Calculated properties

Formula  Space group  Case  Method  Remark  Result
hexagonal Ta<sub>2</sub>W<sub>3</sub>CN<sub>4</sub>  P-6m2  (11-20) biaxial strain, ε<sub>∥</sub> = +2%, ε<sub>⊥</sub> = 0  r2SCAN  -  density of states within about 0.2 eV of the Fermi level 0.359 states/eV per atom; mean in-plane stress, positive in tension 16.57 GPa
monoclinic YLuTa<sub>2</sub>O<sub>8</sub> (yttrium lutetium tantalum oxide)  C2  -  MACE-MPA-0 (machine-learned potential)  without LO-TO splitting  top optical phonon 789 cm-1